According to r2SCAN+rVV10//rev-vdW-DF2, the reaction N2H4* → 2 NH2* on Ir(211) precovered with 1.6 hfac per nm² (1.82 nm² cell, hfac: hexafluoroacetylacetonate) (remark: the same calculation in rev-vdW-DF2 missed its lab check on clean surfaces' barriers) has a forward barrier Ea,fwd, referenced to the adsorbed reactant of 0.37 eV and a reverse Ea relative to isolated adsorbed products of 2.36 eV.
According to optB88-vdW//rev-vdW-DF2, the reaction Rh(acac)3* → Rh(acac)2* + acac* on Rh(111) precovered with 3.8 CO per nm² (1.57 nm² cell, acac: acetylacetonate) (remark: the same calculation in rev-vdW-DF2 missed its lab check on clean surfaces' barriers; DFT didn't follow the whole path) has a forward barrier Ea,fwd, referenced to the adsorbed reactant of 1.19 eV.
According to RPBE//rev-vdW-DF2, the reaction Ru(Me-amd)2(CO)2* → Ru(CH3NC(CH3)NCH2)(Me-amd)(CO)2* + H* on Ru(0001) precovered with 7.5 O per nm² (1.59 nm² cell, Me-amd: N,N'-dimethylacetamidinate) (remark: the reactant is unbound in this method, so this means little) has a forward barrier Ea,fwd, referenced to the adsorbed reactant of 0.53 eV.
According to optB88-vdW//rev-vdW-DF2, the surface reaction CH3CH2I* → CH2CH2I* + H* on the (110) face of molybdenum with 1.1 preadsorbed C6H5CH3 per nm² (1.75 nm² surface supercell) (remark: the same calculation in rev-vdW-DF2 missed its lab check on clean surfaces' barriers; the path may rise further; only an estimate, as no saddle converged; further bonds break past the saddle; the top lies below the separated reactants or products) has a forward barrier Ea,fwd, referenced to the adsorbed reactant of 0.16 eV.
According to r2SCAN+rVV10//rev-vdW-DF2, the reaction Al(N(CH3)2)3* → Al(N(CH3)2)2* + N(CH3)2* on Al/Ni-terminated NiAl(110) precovered with 21.9 Ni per nm² (1.64 nm² cell) (remark: the same calculation in rev-vdW-DF2 missed its lab check on clean surfaces' barriers; may include the slab's own magnetism; the program warned about an electronic state) has a forward barrier Ea,fwd, referenced to the adsorbed reactant of 0.64 eV, an Ea,app (from the gas-phase reactant) of -3.62 eV and a change in transition-state energy from the clean surface, with both energies relative to the gas of -1.61 eV.
According to RPBE//rev-vdW-DF2, the reaction AlH(CH3)2* → Al(CH3)2* + H* on Al-terminated RuAl(100) precovered with 1.9 chd per nm² (1.61 nm² cell, chd: 1,3-cyclohexadiene) (remark: the program warned about an electronic state) has a forward barrier Ea,fwd, referenced to the adsorbed reactant of 0.92 eV, a reverse Ea relative to isolated adsorbed products of 0.15 eV and an Ea,app (from the gas-phase reactant) of -0.10 eV.